monoclinic Zr₃NbBi in C2/m, (001) slab, thickness t = 11.0 Å / hybrid DFT (HSE06) / density of states N(E) averaged over approximately E_F ± 0.2 eV 1.041 states/eV per atom
monoclinic InRhF₆ in C2/m, sheet, layer count 1 / HSE06+D3 / CBM effective mass 1.13 m_0
orthorhombic Hf₃P in Cmcm, neutral Hf vacancy defect (VHf) (10-fold site), periodic cell with 24 atoms / r²SCAN+SOC / density of states N(E) averaged over approximately E_F ± 0.4 eV 0.683 states/eV per atom
Ti3Se in Pm-3n / SG4 / density of states N(E) averaged over approximately E_F ± 0.4 eV 1.290 states/eV per atom
rhombohedral Ca₂Ir₃Si in R3̄m, neutral H in an interstitial position (Hᵢ), periodic cell with 24 atoms / TPSS / density of states N(E) averaged over approximately E_F ± 0.4 eV 0.584 states/eV per atom
rhombohedral RuCo₆ in R3̄ / DFT (PBEsol) / aggregate shear-wave velocity V_S 3.508 km/s / elastic-constant Debye temperature T_D 526.2 K
Pd5Zn4Al in P4/mmm / PET-OMat-S (machine-learned potential) / wavenumber of the lowest-lying optical phonon at the Brillouin zone centre (negative if imaginary) 57.85 cm⁻¹
rhombohedral PdZrF₆ in R3̄, neutral interstitial Pd (Pdᵢ), periodic cell with 32 atoms / DFT (PBEsol) / density of states N(E) averaged over approximately E_F ± 0.4 eV 0.576 states/eV per atom
trigonal Ni₂AgIn₂ in P3m1 / HSEsol / computed band gap E_g 0.00 eV
tetragonal ScNbSi in P4/nmm, (100) slab, thickness t = 7.7 Å / r²SCAN+rVV10 (remark: doubtful: it includes the strain energy of another functional's geometry) / surface energy 2.21 J/m²
tetragonal BaAgGa₃ in I4mm / DFT (r2SCAN) / density of states N(E) averaged over approximately E_F ± 0.2 eV 0.399 states/eV per atom
tetragonal ordered Ta₀.₅Nb₀.₅W₂Mo₅ in P4/mmm / PET-OMAD-S (machine-learned potential) / arithmetic mean of the Voigt and Reuss shear moduli 96.64 GPa / Hill-averaged Young's modulus 257.7 GPa / frequency of the highest optical mode at Γ in the computed cell 266.1 cm⁻¹ / ΔH_mix relative to NbW₂Mo₅ (I4/mmm) and TaW₂Mo₅ (I4/mmm) 0.207 meV/atom / VRH Poisson's ratio 0.334 / polycrystalline longitudinal sound velocity 5.444 km/s
tetragonal ordered V₂Mo₀.₂₅W₀.₇₅Ni in I4/mmm / PET-OMat-S (machine-learned potential) / V/N 13.5 Å³ per atom
Au6Ag2Zn3 in C2/m, (001) surface, 10.3 Å film / rVV10+SOC / density of states N(E) averaged over approximately E_F ± 0.2 eV 0.317 states/eV per atom
AgGaO2 in Pna21, (100) surface, 8.2 Å film / r²SCAN+rVV10 (remark: doubtful: it includes the strain energy of another functional's geometry) / surface energy 1.15 J/m²
tetragonal Y₅Pd₄In in P4/mmm, (110) slab, thickness t = 7.4 Å / DFT (PBEsol) / E_vac − E_F 3.44 eV
CsLiCuAgBr4 in C2 / BLYP / m_h* (harmonic average over directions) 1.361 m_0 / ΔH_mix relative to CsLiCu₂Br₄ (I222) and CsLiAg₂Br₄ (I222) 2.077 meV/atom
orthorhombic copper cadmium germanium selenide, (010) slab, thickness t = 13.7 Å / DFT-LDA / conduction band minimum below the vacuum level 4.76 eV
monoclinic SrPt₂As₂ in P2₁/c, (010) slab, thickness t = 8.9 Å / DFT-LDA / E_vac − E_F 4.18 eV
Sn5GeSe6 in C2/m, neutral Sn-on-Se antisite (site 1 of 2), 36-atom cell, from the pure elements / hybrid DFT (HSE06) (remark: doubtful: it includes the strain energy of another functional's geometry) / defect formation enthalpy ΔH_f 1.65 eV
cubic NbIrCuAl in F4̄3m / DFT (r2SCAN) / V/N 14.6 Å³ per atom
orthorhombic LiTlSSe in I2₁2₁2₁, neutral S antisite on the Se site (SSe), periodic cell with 32 atoms / DFT (PBEsol) / computed widest DOS gap near the Fermi level E_F 1.016 eV / computed energy separation between the highest filled and lowest empty states 1.016 eV
Hg2Zn3S5 in Imm2, (100) surface, 5.9 Å film / DFT (r2SCAN) / VBM depth below vacuum 6.12 eV
tetragonal Ti₁₀PtSb₅ in I422 / r²SCAN+D3(BJ)-ATM+SOC / density of states N(E) averaged over approximately E_F ± 0.4 eV 0.829 states/eV per atom